{"compound": "Al3AgSc4", "space_group": "Pmmm, No. 47", "system": "neutral Ag on the Al site (AgAl) (site 1 of 2), calculated in a cell of 32 atoms", "method": "PBEsol", "density of states within about 0.4 eV of the Fermi level [states/eV per atom]": 0.739}
{"compound": "Cd8PbSnSe2Te8", "space_group": "Cmmm, No. 65", "method": "PBEsol", "density of states within about 0.4 eV of the Fermi level [states/eV per atom]": 0.324, "energy of mixing from SnCd4SeTe4 and PbCd4SeTe4 in the I4/mmm structure [meV/atom]": 0.070}